* amorphous-phase GeS₂, one CH4 molecule: PBE0-D3(BJ) on r2SCAN+rVV10 geometries (remark: not checked against measurements; a learned potential made the glass) solution energy E_sol at the lowest-energy site (gas-phase reference, negative = bound, median over 5 simulation cells) -0.32 eV